{"formula": "Au1 O3 Ta1", "sg": "R-3c, #167", "xc": "r2SCAN meta-GGA", "E_f [eV per atom]": -1.9}
{"formula": "Ni2 Sc3 Zn1", "sg": "P4/mmm, #123", "case": "(100) plane strained biaxially by +2.4%", "xc": "PET-OMat-S (machine-learned potential)", "mean atomic volume [Å3/atom]": 17}
{"formula": "TaRu2In", "sg": "P4/mmm", "xc": "HSE12", "mean atomic volume [Å3/atom]": 16}
{"formula": "P2 Pd1 W1", "sg": "P63/mmc, #194", "xc": "PET-OMat-S (machine-learned potential)", "mean atomic volume [Å3/atom]": 15}